We ran r2SCAN with HSE06 band edges on Pd on La's site in hexagonal La2O3 (P-3m1) (with the pure elements as reservoirs) (remark: not checked against measurements) and found that its formation energy with Fermi level in mid gap is 7.93 eV and its most stable charge with Fermi level in mid gap is -1 e.
When gas-phase negative ion formation via e⁻ + CH₂Br₂ → CHBr₂ + H⁻ is calculated with PBE0-D3(BJ)//ωB97X-D3(BJ) (remark: not checked against measurements), the thermochemical threshold energy at 0 K is 3.37 eV.